Computed values

DFT (PBEsol) run on GaAl2Sb3 in P3m1 finished: theoretical band gap = 0.5 eV
DFT (PBE) run on monoclinic ordered In0.75Ga0.25Sb in Cm finished: lattice parameter a = 15.32 Å, cell parameter along the b axis = 4.629 Å, c lattice constant = 7.991 Å, density = 5.367 g cm⁻³, ⟨d_NN⟩ = 2.785 Å, angle β between the conventional lattice vectors a and c = 100.1 °
DFT (PBEsol) run on tetragonal strontium zirconate in P4mm finished: minimum optical phonon frequency ω_min at the Γ point (imaginary modes negative) = 62.28 cm-1, average electronic part of the relative permittivity = 4.560, long-wavelength index of refraction (isotropic average) = 2.135, birefringence Δn (n_e − n_o) = -0.019
DFT (PBE) run on CoCuSn in P63/mmc finished: DOS near E_F (about ±0.2 eV) = 0.738 states/eV per atom
PET-OMat-S (machine-learned potential) run on MnFePd3Ni3 in P-4m2, +1% biaxial strain in the (001) plane finished: cell volume per atom = 13 Å3/atom
SevenNet-0 (machine-learned potential) run on monoclinic Bi2Sn2Ni3 in Cm, -1% uniaxial deformation along [100] finished: cell volume per atom = 20 Å3/atom
r2SCAN meta-GGA run on cubic lanthanum oxide in Ia-3 finished: theoretical direct gap E_g,dir = 4.060 eV; vs lab value: La2O3 (C-form, Ia-3): optical gap 5.6 eV (film, onset of strong absorption, UV absorption edge)
SevenNet-0 (machine-learned potential) run on C14 Mn2Ti, biaxially strained by -2% in the (0001) plane finished: strain energy = 7.554 meV per atom, avg. in-plane stress (+ = tension) = -5.030 GPa
DFT (PBEsol) run on orthorhombic Ni3Pt3Fe2 in Pmmm finished: ΔE_f = -0.2 eV per atom
DFT (PBE) run on chalcopyrite copper gallium telluride, biaxially strained by -0.8% in the (001) plane finished: strain component in the direction normal to (001) = 0.827 %
DFT-LDA run on trigonal PbVSSe3 in P3m1 (remark: doubtful: it includes the strain energy of another functional's geometry) finished: ΔE_f = -0.3 eV per atom
SCAN run on orthorhombic TiWO4 in Pmmm, biaxially strained by +1.5% in the (100) plane finished: DOS near E_F (about ±0.4 eV) = 0.420 states/eV per atom
DFT (PBE) run on trigonal WTaSi2C4 in P3m1, biaxially strained by -1.6% in the (0001) plane finished: cell volume per atom = 12 Å3/atom
DFT (PBEsol) run on monoclinic ordered Mg0.25Zn0.75O in Cm, biaxially strained by +1.2% in the (100) plane (remark: without LO-TO splitting) finished: maximum zone-center phonon frequency (no LO-TO splitting) = 533 cm-1
DFT (PBEsol) run on monoclinic Ti2ZrHfO8 in P2 finished: cell volume per atom = 11 Å3/atom
r2SCAN meta-GGA run on trigonal SnGe6C in P3m1, +3% uniaxial deformation along [0001] finished: theoretical band gap = 0.0 eV